formula; space group; case; method; E_strained − E_unstrained [meV/atom]; σ (uniaxial, tension positive) [GPa]
Ti2CN; C2/m; [100] axis strained uniaxially by +1.5%; GFN1-xTB (tight binding); 2.357; 4.786